Computed values

Ca2Sr2Sb2O (#139) / r2SCAN+rVV10 / rms displacement along one axis at 298 K (Sr) 0.100 Å / rms displacement along one axis at 298 K (Ca) 0.090 Å / rms displacement along one axis at 298 K (Sb) 0.088 Å / rms displacement along one axis at 298 K (O) 0.101 Å
6R-lead diiodide (#166) / r2SCAN+rVV10 / rms displacement along one axis at 298 K (Pb) 0.175 Å / rms displacement along one axis at 298 K (I) 0.177 Å
vacancy-ordered double perovskite cesium hexachlorotitanate / r2SCAN+rVV10 / rms displacement along one axis at 298 K (Cs) 0.155 Å / rms displacement along one axis at 298 K (Ti) 0.137 Å / rms displacement along one axis at 298 K (Cl) 0.154 Å
Cr4ZnAgSe8 (#216) / r²SCAN / rms displacement along one axis at 298 K (Ag) 0.112 Å / rms displacement along one axis at 298 K (Zn) 0.106 Å / rms displacement along one axis at 298 K (Cr) 0.092 Å / rms displacement along one axis at 298 K (Se) 0.093 Å
Mg4FeO5 (P-1) / r2SCAN+U / rms displacement along one axis at 298 K (Mg) 0.065 Å / rms displacement along one axis at 298 K (Fe) 0.063 Å / rms displacement along one axis at 298 K (O) 0.065 Å
SnCuBiS4 (#74) / r²SCAN / rms displacement along one axis at 298 K (Bi) 0.111 Å / rms displacement along one axis at 298 K (Cu) 0.138 Å / rms displacement along one axis at 298 K (Sn) 0.103 Å / rms displacement along one axis at 298 K (S) 0.101 Å
Rb2S5 (P212121) / r2SCAN+rVV10 / rms displacement along one axis at 298 K (Rb) 0.162 Å / rms displacement along one axis at 298 K (S) 0.170 Å
yttrium mononitride (#194) / r²SCAN / rms displacement along one axis at 298 K (Y) 0.065 Å / rms displacement along one axis at 298 K (N) 0.077 Å
In4MnMgSe8 (#160) / r2SCAN+rVV10 / rms displacement along one axis at 298 K (Mg) 0.122 Å / rms displacement along one axis at 298 K (Mn) 0.136 Å / rms displacement along one axis at 298 K (In) 0.126 Å / rms displacement along one axis at 298 K (Se) 0.114 Å
W (Im-3m) / r²SCAN / rms displacement along one axis at 298 K (W) 0.045 Å
strontium hydride iodide (#129) / r2SCAN+rVV10 / rms displacement along one axis at 298 K (Sr) 0.121 Å / rms displacement along one axis at 298 K (H) 0.168 Å / rms displacement along one axis at 298 K (I) 0.126 Å
V2TiC2 (#71) / r²SCAN / rms displacement along one axis at 298 K (Ti) 0.063 Å / rms displacement along one axis at 298 K (V) 0.051 Å / rms displacement along one axis at 298 K (C) 0.058 Å
β-selenium(IV) oxide / r2SCAN+rVV10 / rms displacement along one axis at 298 K (Se) 0.107 Å / rms displacement along one axis at 298 K (O) 0.133 Å
Ba2AgBi (Fm-3m) / r2SCAN+rVV10 / rms displacement along one axis at 298 K (Ba) 0.130 Å / rms displacement along one axis at 298 K (Ag) 0.184 Å / rms displacement along one axis at 298 K (Bi) 0.122 Å
ordered Hf0.25Zr0.75S2 (#166) / r2SCAN+rVV10 / rms displacement along one axis at 298 K (Hf) 0.103 Å / rms displacement along one axis at 298 K (Zr) 0.111 Å / rms displacement along one axis at 298 K (S) 0.102 Å
Cu2Ti (#63) / r²SCAN / rms displacement along one axis at 298 K (Ti) 0.074 Å / rms displacement along one axis at 298 K (Cu) 0.080 Å